cubic MgS(100) on a cubic CdS(100) substrate; r2SCAN+rVV10; work of separation 0.441 J/m²; shortest distance across 2.65 Å; interface dipole -0.623 eV
hexagonal Ti2AlC(0001)/hexagonal ZnO(10-10); r2SCAN+rVV10 with HSE06 band edges (remark: this method failed a lab check: a barrier's change between two metals on one substrate); electron barrier 0.0208 eV; hole barrier 2.50 eV
orthorhombic ScAlN2(110) [wurtzite (10-10)] on a trigonal SiO2(01-11) substrate; r2SCAN+rVV10; work of separation 2.01 J/m²; shortest distance across 1.70 Å; interface dipole -0.824 eV
bcc W(110) on an orthorhombic Ir2Si(010) substrate; r2SCAN+rVV10; work of separation 6.15 J/m²; shortest distance across 2.55 Å; contact potential -0.0901 eV